Calculated properties

formula & symmetry & theory & remark & formation energy [eV/atom] & measured \\
\hline
Hf2TiRu3Al6 & Imm2 & LDA & - & -0.53 & - \\
K$_2$SrSnS$_4$ & #121 & SevenNet-0+D3(BJ) (machine-learned potential) & - & -1.35 & - \\
Ba$_2$AgAuSb$_2$ & #7 & PET-MAD-S 1.6 (machine-learned potential) & - & -0.97 & - \\
KAuSe2 & P4/mbm & r²SCAN+D3(BJ) & doubtful: it includes the strain energy of another functional's geometry & -0.68 & - \\
TiRuZnSn & #119 & LDA & - & -0.27 & - \\
Hf$_3$SSe$_5$ & #157 & MS1 & doubtful: it includes the strain energy of another functional's geometry & -1.41 & - \\
Al$_6$TeSe$_5$ & #12 & SevenNet-l3i5 (machine-learned potential) & - & -0.34 & - \\
TaNbGe & #69 & PET-MAD-S 1.6 (machine-learned potential) & - & -0.39 & - \\
B$_7$NP$_6$ & #119 & HSE06 & - & -0.38 & - \\
Y$_2$MnV$_3$Al$_4$C$_2$ & #69 & rMS-RPBEl & not the ground state; doubtful: it includes the strain energy of another functional's geometry & -0.35 & - \\
NiC$_2$N$_2$SeS & #8 & rVV10 & - & 0.17 & - \\
ordered HgS$_{0.75}$Se$_{0.25}$ & #139 & PET-MAD-S 1.6 (machine-learned potential) & - & -0.09 & - \\
Y$_3$RuAl$_3$Sn$_2$ & #189 & rev-vdW-DF2 & - & -0.71 & - \\
PbGeSi$_4$ & #44 & LDA & - & 0.21 & - \\
MnAg$_2$AuS$_4$ & #121 & MACE-MPA-0 (machine-learned potential) & doubtful: it relaxed to a cell whose proportions differ from the given one's by over 8% & -0.16 & - \\
ordered SrBr$_{0.5}$Cl$_{1.5}$ & #115 & PBEsol & - & -2.48 & - \\
CoCu$_5$ & #123 & PBEsol & - & 0.07 & - \\
Hf$_6$Nb$_2$MoIn$_3$ & #65 & PET-OMat-S (machine-learned potential) & - & -0.16 & - \\
Al$_4$CO$_4$ & #82 & SevenNet-l3i5+D3(BJ) (machine-learned potential) & - & -2.27 & Al4CO4 (phase not stated): formation enthalpy -557.8 kcal/mol (298 K, critically assessed value) \\
AuInPd & #166 & HSE06 & - & -0.30 & - \\
TiSSe & P-3m1 & PET-MAD-S 1.6 (machine-learned potential) & doubtful: it includes the strain energy of another functional's geometry & -1.42 & - \\
TaMoSi & #69 & PET-OMAD-S (machine-learned potential) & - & -0.48 & - \\
Mo$_3$Pb & #223 & HSE06 & doubtful: it includes the strain energy of another functional's geometry & 0.43 & - \\
Rh2CuSi & Fm-3m & vdW-DF-cx & doubtful: it includes the strain energy of another functional's geometry & -0.56 & - \\